First-principles data

| Formula | Space group | Method | Result |
|---|---|---|---|
| La2W2O9 | P-1 | r2SCAN meta-GGA | La 5d orbital occupancy per atom 1.0; La 5d-band center vs. VBM (occupied states) -2.87 eV; La 4f orbital occupancy per atom 0.2; La 4f-band center vs. VBM (occupied states) -1.80 eV; W 5d orbital occupancy per atom 3.0; W 5d-band center vs. VBM (occupied states) -4.16 eV |
| LuAg2ScO4 | P-3m1 | r2SCAN meta-GGA | Ag 4d orbital occupancy per atom 9.7; Ag 4d-band center vs. VBM (occupied states) -2.72 eV; Lu 5d orbital occupancy per atom 1.3; Lu 5d-band center vs. VBM (occupied states) -3.31 eV; Lu 4f orbital occupancy per atom 14; Lu 4f-band center vs. VBM (occupied states) -2.02 eV |
| FeNiSi2 | Cm, monoclinic | r2SCAN meta-GGA | Fe 3d orbital occupancy per atom 7.2; band center ε_3d − EF of occupied Fe states -2.19 eV; Ni 3d orbital occupancy per atom 8.9; band center ε_3d − EF of occupied Ni states -3.04 eV; Si 3p orbital occupancy per atom 2.9; band center ε_3p − EF of occupied Si states -5.53 eV |
| Bi2Ti2O7 | Ima2 | r2SCAN meta-GGA | O 2p orbital occupancy per atom 4.9; O 2p-band center vs. VBM (occupied states) -2.56 eV |
| C12H16MoO6S4 | P-1, triclinic | r2SCAN+rVV10 | Mo 4d orbital occupancy per atom 4.6; Mo 4d-band center vs. VBM (occupied states) -2.13 eV; H 1s orbital occupancy per atom 0.6; H 1s-band center vs. VBM (occupied states) -6.64 eV; C 2p orbital occupancy per atom 2.8; C 2p-band center vs. VBM (occupied states) -5.66 eV |
| Mo2Ru5SiB2 | P4/mbm, tetragonal | r2SCAN meta-GGA | Mo 4d orbital occupancy per atom 5.0; band center ε_4d − EF of occupied Mo states -3.05 eV; Ru 4d orbital occupancy per atom 7.3; band center ε_4d − EF of occupied Ru states -3.50 eV; Si 3p orbital occupancy per atom 2.6; band center ε_3p − EF of occupied Si states -4.86 eV |
| CuCoSe6 | P-1, triclinic | r2SCAN meta-GGA | Cu 3d orbital occupancy per atom 9.6; band center ε_3d − EF of occupied Cu states -3.00 eV; Co 3d orbital occupancy per atom 7.8; band center ε_3d − EF of occupied Co states -2.25 eV; Se 4p orbital occupancy per atom 4.2; band center ε_4p − EF of occupied Se states -3.70 eV |
| C20S2F14 | C2/m, monoclinic | r2SCAN+rVV10 | C 2p orbital occupancy per atom 2.3; C 2p-band center vs. VBM (occupied states) -6.18 eV; S 3p orbital occupancy per atom 3.8; S 3p-band center vs. VBM (occupied states) -3.98 eV; F 2p orbital occupancy per atom 5.2; F 2p-band center vs. VBM (occupied states) -6.28 eV |